We ran r²SCAN on VNi15Cu4 (space group P4/mmm) and found that its mean Bader charge (V) is 1.17 e, its mean Bader charge (Ni) is -0.09 e and its mean Bader charge (Cu) is 0.04 e.
When Nb2Ni5Te6 (space group P-1, #2) is calculated with r²SCAN, the mean Bader charge (Ni) is -0.11 e, the mean Bader charge (Nb) is 1.27 e and the mean Bader charge (Te) is -0.33 e.